According to r2SCAN+rVV10, Ga2O3 (100) (C2/m) covered by Sn (100) (I4_1/amd) has a minimum distance across the interface d_min of 3.01 Å and a potential step due to the interface dipole of -0.10 eV.
At the r2SCAN level, HfOs on β-Ga2O3(001) shows an interfacial energy per unit area (γ_int) of -1.74 J/m².